Task: estimate the DFT (PBEsol) result for a neutral vacant S site (site 3 of 3) in a sheet of W4SeS7 (36-atom host supercell) (remark: doubtful).
Answer: EA 4.4 eV

Q: What does DFT (PBEsol) give for a neutral vacant S site in a sheet of WSSe (36-atom host supercell) (remark: doubtful)?
A: The EA is 4.5 eV.

Q: What does DFT (PBEsol) give for GeSi4C (11-20) (No. 156) (3.6 Å thick film)?
A: The EA is 4.5 eV.

Task: estimate the LAK result for In2AlP3 (100) (No. 119) (8.1 Å thick film).
Answer: EA 3.9 eV

When AlAs (F-43m) is measured, the electron affinity is 3.5 eV (300 K).
Q: What does PBE+D3(BJ) give for wurtzite AlAs (10-10) (No. 186) (14.0 Å thick film)?
A: The EA is 3.8 eV.

Experiment gives Ga2O3 (C2/m) an electron affinity of 4 eV (approximate).
Q: What does DFT (r2SCAN) give for β-Ga2O3 (001) (5.6 Å thick film)?
A: The EA is 4.9 eV.

Q: What does DFT (PBE) give for antifluorite Na2Se (110) (4.8 Å thick film)?
A: The EA is 2.3 eV.

In the lab, GaN (P63mc) shows an electron affinity of 4.1 eV.
Q: What does DFT (PBE) give for zinc-blende GaN (110) (No. 216) (8.0 Å thick film)?
A: The EA is 4.3 eV.

Task: estimate the DFT (PBE) result for a (311)-oriented surface of strontiofluorite (SrF2) (10.6 Å thick film).
Answer: EA 1.6 eV

Task: estimate the PBE0@PBE result for GeSi5 (010) (No. 44) (H-capped slab of thickness 11.6 Å).
Answer: EA 3.1 eV

Task: estimate the optB88-vdW result for an atomically thin sheet of Bi2Sb2S3Te3 (remark: doubtful).
Answer: EA 5.4 eV

Task: estimate the HSE06@PBE result for HfZrO4 (100) (No. 119) (6.0 Å thick film).
Answer: EA 2.1 eV

Task: estimate the DFT (PBEsol) result for CdZnS2 (11-20) (No. 160) (6.0 Å thick film).
Answer: EA 4.0 eV

Experimentally, PbS (Fm-3m) has an electron affinity of 4.6 eV (300 K).
Q: What does DFT (LDA) give for the (001) surface of galena (PbS) (Fm-3m) (14.7 Å film)?
A: The EA is 3.7 eV.

Task: estimate the DFT (PBE) result for SrCaSi (001) (No. 62) (9.0 Å thick film).
Answer: EA 1.0 eV

Task: estimate the PBE+D3 result for InGa2Al2Sb5 (100) (No. 44) (8.9 Å thick film).
Answer: EA 3.8 eV